{"compound": "BaF2", "space_group": "Fm-3m", "system": "fluorite-type structure, in shear on (001) along [100], other stresses relaxed", "method": "r²SCAN", "remark": "past the first instability in r2SCAN", "shortest F-F distance (among the unstrained crystal's neighbours, at the highest stress) [Å]": 2.79, "longest F-F distance (among the unstrained crystal's neighbours, at the highest stress) [Å]": 3.60, "shortest Ba-F distance (among the unstrained crystal's neighbours, at the highest stress) [Å]": 2.57, "longest Ba-F distance (among the unstrained crystal's neighbours, at the highest stress) [Å]": 2.94}